First-principles data

rev-vdW-DF2 run on formation of Al(N(CH3)2)(Me-amd)* and N(CH3)2* from the surface-bound amidinate complex Al(N(CH3)2)2(Me-amd) on the Al/Co-terminated (110) facet of CoAl, Me-amd: N,N'-dimethylacetamidinate (remark: the program warned about an electronic state; a lower path, on which other bonds change too, may exist) finished: Al-N distance in the transition state (breaking bond) = 2.82 Å, magnitude of the transition state's imaginary frequency (rigid slab) = 98 cm-1, net Bader charge on the adsorbate in the transition state = -0.12 e, zero-point correction to the forward barrier = -0.09 eV
HSE06 ΔSCF on r2SCAN+rVV10 geometries run on a-HfO2 with OH coverage of 6.7 nm⁻², C atom (bonded to 3 H and C) of intact adsorbed BuOH, surface coverage 0.84 nm⁻² (remark: not checked against measurements; one small patch, and a learned potential made the glass) finished: core-level C 1s binding-energy shift (relative to C bonded to 3 H and C in gaseous BuOH) = -0.85 eV
transition-state theory on ωB97M-V//r2SCAN+rVV10 run on amorphous Al2O3 with 7.2×10¹⁴ OH/cm², reaction O-H* + MoO2Cl2 → O-MoO2Cl* + HCl at a full inhibitor layer of ethanethiol (bound by EtSH + OH* → C2H5S* + H2O; 4.5 per nm²), less one molecule per cell,, at a gas pressure of 10 Pa, in a 1.11 nm² simulation cell (remark: not checked against measurements; one patch of a glass that a learned potential made; the slab has a lower form; with estimated vibrations) finished: log10 of the net rate per site in s⁻¹, ignoring competing reactions (250 °C) = 3.4, log10 of the net rate per site in s⁻¹, ignoring competing reactions (400 °C) = 2.4, log10 of the net rate per site in s⁻¹, ignoring competing reactions (550 °C) = 1.8
r2SCAN+rVV10 run on non-polar orthorhombic Hf0.5Zr0.5O2 (space group Pbcn) co-doped with 12.5 cat.% Sc and 12.5 cat.% Ta, fully relaxed, single Hf12Zr12Sc4Ta4O64 SQS finished: effective coordination number of Sc = 5.8, mean bond length of Sc = 2.106 Å, effective coordination number of Hf = 5.8, mean bond length of Hf = 2.078 Å, effective coordination number of Zr = 5.8, mean bond length of Zr = 2.091 Å
DFT (r2SCAN) run on a-InGaZnO (In:Ga:Zn = 1:3:2), O atom (bonded to 2 Ga and 1 Zn; 2.50 Å from the defect) at an O vacancy holding two H (charge 0; as two H on metals; the missing O was bonded to 2 In and 1 Ga; nearest metals In at 1.8 Å, Ga at 1.8 Å, In at 2.3 Å, Ga at 3.1 Å and Ga at 3.2 Å) (remark: such values missed their lab check; a learned potential made the glass) finished: quadrupole coupling C_Q of ¹⁷O = 5.50 MHz, field-gradient asymmetry η = 0.67
DFT-PBEsol run on Co at the Σ7 (111) twist grain boundary in fcc Cu, 0.86 solute atoms per nm² (remark: the same calculation in r2SCAN missed its lab check; the solute's site lies off the boundary plane) finished: segregation energy from its most stable site in bulk Cu (negative if bound) (most stable site) = 0.02 eV
r2SCAN+rVV10 run on Ru(0001)-supported Pt4 cluster, lowest-energy 2D structure, lying flat finished: shortest Pt-Pt distance within the cluster = 2.58 Å, shortest distance to a surface Ru atom = 2.51 Å, net Bader charge on the cluster = -1.24 e, net Hirshfeld spin moment on the cluster = 0.0 μB, adhesion energy against the free cluster frozen in this shape (positive if bound) = 14.46 eV
optB88-vdW//rev-vdW-DF2 run on surface reaction Al(CH3)Cl_ads → Al(CH3)_ads + Cl_ads on single-crystal W(110) (remark: the same calculation in rev-vdW-DF2 missed its lab check; a bond is so stretched that an adsorbate may be little more than its pieces) finished: activation barrier from the adsorbed reactant = 0.01 eV
optB88-vdW//r2SCAN+rVV10 run on amorphous SiO2 with 4.1×10¹⁴ OH/cm², reaction O-H* + Ru(cymene)(chd) → O-Ru(chd)(cymene·H)* (Ru(cymene)(chd) = (1,3-cyclohexadiene)(p-cymene)ruthenium) at a full inhibitor layer of acetic acid (bound by AcOH + OH* → C2H3O2* + H2O; 3.4 per nm²), less one molecule per cell,, 1.45 nm² of surface per supercell (remark: not checked against measurements; an unconfirmed saddle; one patch of a glass that a learned potential made; the slab has a lower form) finished: transition-state energy (relative to the separated reactants) = 0.63 eV, activation barrier (from the adsorbed state) = 1.84 eV, shift of the transition-state energy by the inhibitor (inhibited less uninhibited surface, each at its best site) = 0.70 eV
RPBE run on interstitially O-doped asymmetric Σ75 52.2° (3 -4 0)/(2 -11 10) GB of CsCl-type NiAl, number 2 of 141 candidate sites, most stable first, ranked by a machine-learned force field, solute areal density 0.81 nm⁻² (remark: not checked against measurements; may depend on the cell's size) finished: segregation energy from its most stable site in bulk NiAl (negative if bound) = -1.69 eV
HSE06-D3(BJ)//r2SCAN+rVV10 run on a-Si3N4 slab terminated by NH2 (4.3 nm⁻²) and NH (4.3 nm⁻²), reaction N-H* + Ru(acac)3 → N-Ru(acac)2* + Hacac (Ru(acac)3 = tris(acetylacetonato)ruthenium) at a full inhibitor layer of acetic acid (bound by AcOH + NH2* → C2H3O2* + NH3; 4.3 per nm²), less one molecule per cell,, 1.16 nm² of surface per supercell (remark: not checked against measurements; its edge-sharing tetrahedra may be unusually reactive; one patch of a glass that a learned potential made; the slab has a lower form) finished: reaction energy (from the separated reactants to the separated products) = 0.75 eV
LAK with a full core hole on r2SCAN geometries run on InGaZnO4 quenched into the amorphous state at 270 K ps⁻¹, O atom (neighbours Ga at 1.84 Å (which has 4 O), Zn at 1.98 Å (4 O), Zn at 2.15 Å (4 O), In at 2.20 Å (5 O)), defect-free, melt-quenched sample 2, broadened by 1 eV, energy scale aligned to the experimental peak of ZnO (remark: such values missed their lab check; a learned potential made the glass) finished: onset of the O K-edge absorption (where the cross-section reaches 0.25 Mb) = 532.12 eV, centroid of the O K-edge absorption (over 528 to 548 eV) = 538.74 eV, peak energy of the O K-edge absorption (1st of 3 peaks) = 534.0 eV, peak energy of the O K-edge absorption (2nd of 3 peaks) = 537.8 eV, peak energy of the O K-edge absorption (3rd of 3 peaks) = 543.2 eV
ωB97X-D3(BJ) run on gaseous LaMe2(OH)⁺, doublet, cation of: hydroxodimethyllanthanum finished: Hirshfeld charge on the La atom = 1.22 e, least positive Hirshfeld charge on one methyl ligand = -0.22 e, most positive Hirshfeld charge on one methyl ligand = 0.24 e, Hirshfeld charge on the hydroxo ligand = -0.24 e, Hirshfeld spin population on the La atom = 0.14, lowest Hirshfeld spin population on one methyl ligand = 0.00
r2SCAN+rVV10 run on amorphous WO3 with 4.1 OH per nm² (a model of tungsten's native oxide), reaction HfCp(OMe)3 → Hf(C5H5)(OMe)2* + OMe* (HfCp(OMe)3 = (cyclopentadienyl)trimethoxohafnium), 1.46 nm² cell (remark: one patch of a glass that a learned potential made; other bonds change too) finished: Bader charge of the reacting W atom at the transition state = 3.10 e, Bader charge of the reacting Hf atom at the transition state = 2.54 e
ωB97M-V//ωB97X-D3(BJ) run on gaseous Ru(CO)(NH3), name: ammine(carbonyl)ruthenium (remark: the singlet is spin-contaminated, so the true gap is probably about twice this) finished: electronic energy of the singlet relative to the triplet = 0.30 eV
RPBE//r2SCAN+rVV10 run on otherwise clean InP(001)-2×4 with mixed dimers, reaction AsH3(g) + CH3* → AsH2* + CH4(g) (exchange with a surface group; the molecule's H atom bonds to the surface group's C atom, and the rest of the molecule stays on the surface) at a surface In atom, a neighbouring P bears H, 2.77 nm² cell (remark: not checked against measurements) finished: activation barrier (from the adsorbed state) = 1.45 eV, transition-state energy (relative to the separated reactants) = 1.61 eV, reverse barrier (from the adsorbed products) = 2.25 eV, overall barrier (largest rise from any state to a later one, desorption included) = 1.61 eV
DFT (r2SCAN) run on CsCl-type RuAl(110) with an ordered adlayer of one H atom per primitive surface cell, primitive surface cell (remark: the layer's order was imposed) finished: mean Ru-H bond length between added atoms and the substrate = 1.82 Å
DFT (r2SCAN) run on (Ca, Hf) co-doped layered hexagonal AlN with 8.33% Ca and 8.33% Hf on the cation sites, layers held flat, fully relaxed, single Al40Ca4Hf4N48 SQS (remark: not checked against measurements) finished: energy relative to the wurtzite phase = 200.9 meV per formula unit
rev-vdW-DF2 run on substitutional Cl at a site 2.2 Å below the Ti(0001) surface, Cl moves off-site on relaxation (remark: this method missed its lab check on pure metals; magnetic, but relaxed without spin; a whole plane shifted sideways, so it may depend on the slab's size; metastable, as a structure with a displaced host atom lies lower) finished: substitution energy (Cl taken from gaseous HCl minus ½ H2, Ti returned to solid Ti) = 0.70 eV
B2GP-PLYP-D3(BJ)//ωB97X-D3(BJ) run on the gas-phase ion-pair formation e⁻ + Te2 → Te⁺ + Te⁻ + e⁻, parent molecule: ditellurium (remark: not checked against measurements) finished: thermochemical threshold energy at 0 K = 9.49 eV
DD-r2SCAN + one-dimensional multiphonon theory with HSE06 coupling run on hexagonal gallium nitride, Ti_{Ga}, net magnetization 0 μB (q = +1), 1 μB (q = 0) (remark: other routes probably dominate; depends on where the coupling is taken; such values missed their lab check badly, and real capture can be far faster) finished: direct multiphonon capture cross-section at 300 K (electron capture at charge +1) = 2.1e-17 cm²
ωB97M-V//ωB97X-D3(BJ) run on gas-phase ion-pair formation e⁻ + Si(iPr)F3 → SiF3⁻ + iPr⁺ + e⁻ (remark: not checked against measurements) finished: thermochemical threshold energy at 0 K = 8.76 eV
LAK on r2SCAN geometries run on a-InGaZnO (In:Ga:Zn = 1:2:1), O atom (bonded to 2 Ga and 1 Zn; 3.31 Å from the defect) at an O vacancy (charge +2; the missing O was bonded to 1 Ga and 3 Zn; nearest metals Zn at 2.2 Å, Zn at 2.4 Å, Ga at 2.7 Å, Zn at 2.9 Å and In at 3.5 Å) (remark: such values missed their lab check; a learned potential made the glass) finished: quadrupole coupling C_Q of ¹⁷O = 4.29 MHz
DFT (r2SCAN) run on hexagonal ZnO (zinc oxide) [P63mc, No. 186], I2 stacking fault on (0001), ε∥ = +2% (biaxial, in-plane, tension positive), repeat distance 51 Å (remark: not checked against measurements) finished: calculated band gap without the fault = 1.273 eV
PBE0-D3(BJ)//ωB97X-D3(BJ) run on unimolecular gas-phase decomposition of Mg(SH) to Mg + SH (remark: not checked against measurements) finished: bond dissociation energy at 0 K = 2.09 eV
RPBE run on sulfur on the Co sublattice at the Σ11 (113)[1-10] symmetric tilt grain boundary in fluorite CoSi2, with 1.07 solute atoms per square nanometre (remark: not checked against measurements) finished: segregation energy from the same sort of site in bulk CoSi2 (negative if bound) (most stable site) = -0.82 eV
DFT (LDA) run on P21/c monoclinic ZrO2 doped with Ge on 6.25% of cation sites, dopants filling adjacent cation planes in turn, planes normal to b of the polar phase, unstrained Zr30Ge2O64 supercell finished: mean static permittivity (at fixed strain) = 19.5, lowest principal static permittivity (at fixed strain) = 16.3, middle principal static permittivity (at fixed strain) = 19.9, highest principal static permittivity (at fixed strain) = 22.1
r2SCAN with half a core hole run on a-InGaZnO (In:Ga:Zn = 5:1:6), O atom (neighbours Ga at 1.91 Å (which has 4 O), Zn at 2.01 Å (4 O), In at 2.26 Å (5 O), In at 2.28 Å (5 O); 2.14 Å from the defect) at an O vacancy (charge +2; the missing O was bonded to 1 In, 1 Ga and 2 Zn; nearest metals Zn at 2.0 Å, Ga at 2.1 Å, In at 2.3 Å, Zn at 2.8 Å and Zn at 3.0 Å), smeared by 1 eV, energy axis anchored to the peak position measured for ZnO (remark: such values missed their lab check; a learned potential made the glass) finished: onset of the O K-edge absorption (where the cross-section reaches 0.25 Mb) = 531.64 eV, centroid of the O K-edge absorption (over 528 to 548 eV) = 538.51 eV, peak energy of the O K-edge absorption (1st of 2 peaks) = 534.4 eV, peak energy of the O K-edge absorption (2nd of 2 peaks) = 538.7 eV
r2SCAN+rVV10 run on Y2Si2O7 in the amorphous state, reaction Y-O + HF → Y-F + H-O of one molecule with one Y-O bond, at one 2.26 Å bond picked for a low transition state and for a low product, with the attacked Y bonded to 8 O, and the leaving O to 1 Si and 2 Y at angles of 98° and 141° to the bond (remark: this method missed its lab check on reaction energies; a learned potential made the glass; other bonds change too; the search is unsure in glasses with a metal; the molecule falls apart with no barrier; the attacked bond doesn't fully break) finished: free energy of reaction (each gas at 1 bar, 25 °C) = -1.79 eV, free energy of reaction (each gas at 1 bar, 400 °C) = -1.20 eV, free energy of reaction (each gas at 1 bar, 900 °C) = -0.44 eV
r2SCAN+rVV10 run on bare Mo(110), reaction SiH3(NiPr2) → SiH3* + NiPr2* (SiH3(NiPr2) = (diisopropylamino)silane), 1.12 nm² cell (remark: this method missed its lab check on barriers) finished: activation barrier (from the adsorbed state) = 0.55 eV, transition-state energy (relative to the separated reactants) = -2.73 eV
ωB97M-V//PBE0-D3(BJ) run on gas-phase reaction BCl2(hmds) → BCl2 + hmds, hmds: bis(trimethylsilyl)amido (remark: not checked against measurements) finished: bond dissociation enthalpy at 298 K = 557.6 kJ/mol, Gibbs energy of reaction at 298 K and 1 bar = 492 kJ/mol, Gibbs energy of reaction at 500 K and 1 bar = 447 kJ/mol, Gibbs energy of reaction at 700 K and 1 bar = 404 kJ/mol
CCSD(T)//ωB97X-D3(BJ) run on gas-phase ion-pair process e⁻ + In(SiH3)3 → In(SiH3)2⁺ + SiH3⁻ + e⁻ (remark: not checked against measurements) finished: thermochemical threshold energy at 0 K = 7.25 eV